Simulation summary

According to r2SCAN+rVV10, CuRbScSe<sub>3</sub> [Cmcm] has an avg. Im ε<sub>inter</sub> for λ from 800 to 2500 nm of 5.8.
According to r2SCAN, MgAu6Sn [P4/mmm] has an avg. Im ε<sub>inter</sub> for λ from 800 to 2500 nm of 44.